Computed values

Calculations on Mg on In's site in InAlN2 (Pmc21) with DD-RSH-CAM (remark: further charges may be stable) yield a trap level Et − Ev (0/-) of 0.87 eV and a trap depth Ec − Et (0/-) of 2.02 eV.
With r2SCAN+rVV10 with HSE06 band edges, we obtain for V_Cu in TlCuThSe3 (Cmcm) a trap level Et − Ev (0/-) of 0.03 eV and a trap depth Ec − Et (0/-) of 2.23 eV.
Calculations on the (N_P + Si_Ga) complex in 3C-GaP with r2SCAN meta-GGA yield a trap level Et − Ev (+/0) of 1.41 eV and a trap level Et − Ev (0/-) of 1.57 eV.
With DD-RSH-CAM, we obtain for Si_Ga in Ag2GaBS4 (I-4) a trap level Et − Ev (+/-) of 2.45 eV and a trap depth Ec − Et (+/-) of 0.78 eV.
With DD-RSH-CAM, we obtain for Cl_Se in CsSnSe3 (P-1) (Wyck. 2i, x/a = 0.34, y/b = 0.21, z/c = 0.95) (remark: further charges may be stable) a trap level Et − Ev (+/-) of 1.96 eV and a trap depth Ec − Et (+/-) of 0.48 eV.
Calculations on S_Si in olivine-type Ca2SiS4 with DD-RSH-CAM yield a trap level Et − Ev (-/2-) of 3.07 eV, a trap depth Ec − Et (-/2-) of 2.21 eV, a trap level Et − Ev (2-/4-) of 4.15 eV and a trap depth Ec − Et (2-/4-) of 1.13 eV.
Calculations on Hf_Bi in BiSbTe3 (P2/m) with DD-RSH-CAM (remark: further charges may be stable) yield a trap level Et − Ev (+/0) of 0.49 eV and a trap depth Ec − Et (+/0) of 0.00 eV.
Calculations on Al_Zr in HfZrO4 (P-1) with DD-RSH-CAM yield a trap level Et − Ev (+/-) of 2.03 eV and a trap depth Ec − Et (+/-) of 4.48 eV.